Simulation summary

Ti8C4O3 (space group C2/m), Ge-for-C substitution (GeC) (site 3 of 3), sublattice concentration 1/8; r2SCAN+SOC; density of states within about 0.4 eV of the Fermi level 0.433 states/eV per atom
Mg3La2Pd2 (space group C2/m); MACE-MPA-0 (machine-learned potential); shear modulus (Hill average) 21.59 GPa; Young's modulus (Hill average) 57.11 GPa; Poisson's ratio (Hill average) 0.322; longitudinal speed of sound in a polycrystal 3.859 km/s; transverse speed of sound in a polycrystal 1.976 km/s; elastic Debye temperature 227.9 K
ordered TiIn0.8Ga0.2 (space group P4/mmm), (110) slab, t_film = 4.1 Å; r2SCAN+D3(BJ)-ATM; calculated band gap 0.00 eV
Bi2Fe4SO8 (space group Pm), middle pair; r2SCAN meta-GGA (remark: not the ground state); net spin moment of the cell 40 μB; largest spin moment on one atom 4.075 μB; interaction energy of the pair (negative for attraction) -0.864 eV